First-principles data

We ran LDA on the (111) surface of diamond cubic Si [Fd-3m] (15.8 Å film, hydrogen-capped) and found that its surface energy relative to the bulk and H2 molecules is 0.120 J/m².